DFT results

C34H44 (P-1)
functional: HISS
remark: doubtful
CBM effective mass: 4.24 m_e

Mo4GaGeC2 (P-6m2), -4.5% [0001] uniaxial strain
functional: AM05
N(E) within ~0.2 eV of E_F: 0.520 states/eV per atom

BaMgAg2P2O8 (P-3)
functional: PBEsol
Voigt–Reuss–Hill shear modulus: 42.46 GPa
polycrystalline Young's modulus (Hill): 111.4 GPa
elastic tensor component C11: 185.3 GPa
elastic tensor component C12: 91.48 GPa
elastic tensor component C13: 60.90 GPa

TiAsTe4 (P2/m)
functional: rev-vdW-DF2
reflectivity R(λ = 589 nm): 42.88 %
refractive index at 589 nm: 3.369
Im(ñ) at 589 nm: 2.122
refractive index at 193 nm: 1.537
Im(ñ) at 193 nm: 1.266

NiSi (Pmmn)
functional: r2SCAN
longest Ni–neighbour distance in the first coordination sphere: 2.648 Å

Y2Ru2O7 (Fd-3m), -3% biaxial strain in the (001) plane
functional: PBEsol+DMFT
maximum dynamically screened moment of a d shell in the paramagnetic state: 1.616 μ_B
largest instantaneous d-shell moment m_inst: 2.048 μ_B
ratio of the quasiparticle effective mass to the band mass: 4.269

Nb2Ni2Zn3 intermetallic (C2/m), -2% [010] uniaxial strain
functional: r2SCAN
unit cell dimension a: 8.724 Å
b lattice parameter: 3.849 Å
cell parameter along the c axis: 6.262 Å
mass per unit volume: 8.486 g cm⁻³
mean nearest-neighbour (NN) spacing: 2.446 Å
min. Ni–1NN distance: 2.404 Å

Sc3Ag2Hg intermetallic (P4/mmm)
functional: PET-OMat-S (machine-learned potential)
lowest zone-center optical phonon frequency (negative if imaginary): 61.17 cm-1

TiVO4 (titanium vanadium oxide) (C2/m)
functional: CHGNet 0.3.0 (machine-learned potential)
remark: without LO-TO splitting
maximum zone-center phonon frequency (no LO-TO splitting): 730 cm-1

Mg5ZrTa3 intermetallic (C2)
functional: r2SCAN
N(E) within ~0.4 eV of E_F: 0.538 states/eV per atom

FeCo3 intermetallic (Pm-3m), constrained to the TiCo3 lattice
functional: LDA
magnetization M: 1.81 μB/atom

C5H10N2Te2 (C2/c)
functional: r2SCAN+D3(BJ)
unit cell dimension a: 10.62 Å
b lattice parameter: 9.785 Å
cell parameter along the c axis: 7.834 Å
mass per unit volume: 2.882 g cm⁻³
mean nearest-neighbour (NN) spacing: 1.244 Å
conventional unit-cell parameter β: 90.78 °